First-principles data

When a C atom (bonded to 2 H, N and C; one of 2 alike) of intact adsorbed SiH3(NEt2) on hydroxylated monoclinic HfO2(-111), with 2.3 terminal OH and 2.3 bridging OH per nm² (coverage 0.76 per nm²) is calculated with HSE06 ΔSCF on r2SCAN+rVV10 geometries (remark: not checked against measurements), the core-level C 1s binding-energy shift (relative to C bonded to 2 H, N and C in gaseous SiH3(NEt2)) is -1.56 eV. We ran HSE06 ΔSCF on r2SCAN+rVV10 geometries on a C atom (in C5H5MgO3; bonded to H, 2 C and Mg) of the adsorbed product of the step O-Mg(C5H5)* + O3 → O-Mg(C5H5O3)* (earlier: MgCp2 binds at O-H and loses Cp as CpH) on α-cristobalite SiO<sub>2</sub>(101) slab with single (Q3) silanols at a coverage of 4.9 nm⁻² (surface coverage 0.61 nm⁻²) (remark: not checked against measurements; the product may have lower forms) and found that its core-level C 1s binding-energy shift (relative to C bonded to H, 2 C and Mg in gaseous MgCp2) is -1.61 eV.